| crystal | space group | system | method | result |
|---|---|---|---|---|
| Ba2Zr2S5 | #123 | - | r2SCAN meta-GGA | density 4.403 g cm⁻³; average nearest-neighbor distance ⟨dNN⟩ 2.687 Å; lattice parameter a 5.033 Å; cell parameter along the c axis 9.194 Å; average of the 2 shortest interatomic distances from the S site 2.503 Å |
| Sr2AuCuP2 | #187 | on the lattice of Sr2NiCuP2 | LAK | density of states within about 0.2 eV of the Fermi energy 0.233 states/eV per atom |